vdW-DF-cx predicts that SrPtGe3 (#107) (ε_biax = -3% in the (001) plane) has a computed bandgap energy of 0.00 eV. When unstrained SrPtGe3 (BaNiSn3 type, I4mm) is measured, the band gap is 0 eV (a metal, no gap).
HSE predicts that LiGaSnSe4 (#5) has a computed bandgap energy of 2.47 eV.
HSE gives VNb3Mo3Al (#146) a computed bandgap energy of 0.00 eV.
evGW0@r2SCAN gives CH3SiNO (#62) (pressure: 4 GPa) a computed bandgap energy of 8.93 eV.
GGA-PBEsol predicts that Mg3PN3 (#194) (pressure: 1.5 GPa) has a computed bandgap energy of 0.00 eV.
PBE0 predicts that IrCuS4 (#10) has a computed bandgap energy of 1.17 eV.
WC gives Ba3Bi2O7 (#139) (ε_biax = +1% in the (001) plane) a computed bandgap energy of 0.00 eV.
HSE06+D3(BJ) gives Pt5PdS12 (C2/m) (+1.6% uniaxial strain along [100], other dimensions held) a computed bandgap energy of 1.21 eV.
HSE gives PbZnSe2 (#123) a computed bandgap energy of 0.00 eV.
r²SCAN predicts that Cr4Mo3 (#12) (ε_biax = +0.75% in the (001) plane) has a computed bandgap energy of 0.00 eV.
HSE gives NaAg3SnTe4 (P-43m) a computed bandgap energy of 0.38 eV.
PBE0@PBE gives ordered W0.5Mo0.5S0.5Se1.5 (#6) (uniaxial strain ∥ [010]: -0.8%) a computed bandgap energy of 2.01 eV.
r²SCAN predicts that ordered MgS0.2Se0.2Te0.6 (#160) (uniaxial strain ∥ [1-100]: +1.2%) has a computed bandgap energy of 2.24 eV.
M06-HF predicts that RbScI4O12 (C2) has a computed bandgap energy of 11.30 eV.
HSE06+D3(BJ) gives As2Se5 (#12) (in the unit cell of As2Te5) a computed bandgap energy of 0.00 eV.
AM05 gives LaRuPb (#129) a computed bandgap energy of 0.00 eV.
LAK gives In2Si2O7 (C2/m) (-1.6% uniaxial strain along [001]) a computed bandgap energy of 3.80 eV.
RS-DDH predicts that LaYO3 (#187) (+1.6% biaxial (0001) strain at constant perpendicular cell length) has a computed bandgap energy of 4.11 eV.
HSE03+SOC gives Cr6AgSe8 (#148) (in the unit cell of Mo6AgSe8) a computed bandgap energy of 0.00 eV.
HSE predicts that anti-Ruddlesden–Popper Ca4As2O (#139) (ε_biax = +1.5% in the (100) plane) has a computed bandgap energy of 1.96 eV.
HSE predicts that LiAs3O8 (#12) (ε_biax = -1.5% in the (001) plane) has a computed bandgap energy of 3.38 eV.
HSE gives Y4PtGa3 (#44) (pressure: 0.5 GPa) a computed bandgap energy of 0.00 eV.
r²SCAN predicts that TaV2MoO6 (#146) has a computed bandgap energy of 0.00 eV.
HSE gives Cu4MgHgSn2Se4Te4 (Amm2) a computed bandgap energy of 0.38 eV.
LDA gives CS2 (#136) a computed bandgap energy of 2.50 eV.
PBEsol+DMFT gives CrRu3Al2 (Cmmm) a computed bandgap energy of 0.00 eV.
HSE gives TaAg6Al5 (#65) a computed bandgap energy of 0.00 eV.
HISS+SOC gives Ta4Pt5Pd (#123) (uniaxial strain ∥ [100]: +1.5%) a computed bandgap energy of 0.00 eV.
HSE predicts that Ag2CdGeSeTe3 (Ama2) has a computed bandgap energy of 0.47 eV.
WC gives RuRh2In3 (I4/mmm) (+0.75% biaxial strain in the (001) plane) a computed bandgap energy of 0.00 eV.
GLLB-SC predicts that InGa3Al4N8 (P3m1) (at 12 GPa) has a computed bandgap energy of 2.76 eV.
GGA-PBEsol gives Mn3Fe2Co2 (#69) (+2.4% [001] uniaxial strain, lateral dimensions fixed) a computed bandgap energy of 0.00 eV.